Computed values

HfSn2GeO8 [No. 44] was studied in GLLB-SC, where its mh* (harmonic average over directions) equals 1.919 m0.
A sheet of HgSnBr6 was studied in r2SCAN meta-GGA, where its CBM depth below vacuum equals 5.17 eV.
magnesium cadmium zinc sulfide (Mg3Cd3Zn2S8) [No. 12] was studied in GLLB-SC, where its mh* (harmonic average over directions) equals 0.592 m0.
GeTa2C2Sn [No. 156] (+1% (0001) biaxial strain) was studied in r2SCAN meta-GGA, where its DOS near EF (about ±0.2 eV) equals 0.504 states/eV per atom.
barium strontium tungsten oxide (BaSrW2O8) [No. 82] was studied in WC (remark: doubtful), where its effective mass of electrons equals 1.95 m0.
Within PBE+D3, ordered RbI0.5Br0.5 [No. 123] (with the lattice vectors of Cs2IBr) is found to have a calculated energy band gap of 2.77 eV.
Within DFT (PBE), vanadium manganese gallium germanide (V17MnGa2Ge4) [No. 25] is found to have an E_form of -0.28 eV per atom.
Within HSE06@PBE, GaNO4 [No. 154] is found to have a calculated smallest direct gap of 5.762 eV.
Li6S2ClI [No. 123] was studied in DFT (PBE), where its calculated energy band gap equals 3.72 eV.
Fe2CoPtB4 [Pm] was studied in PET-OMat-S (machine-learned potential), where its VRH shear modulus G equals 106.5 GPa and its modulus of elasticity (Hill average) equals 281.4 GPa.
Within r2SCAN+rVV10, demicheleite-(I) (BiSI) [Pnma] (-4.5% uniaxial strain along [100], other dimensions held) is found to have an elastic strain energy of 8.653 meV atom⁻¹ and a longitudinal stress in uniaxial tension (+) or compression (−) of -2.067 GPa.
Ta2NbCN2 [No. 6] was studied in rVV10, where its atomic volume equals 12.0 Å³ per atom.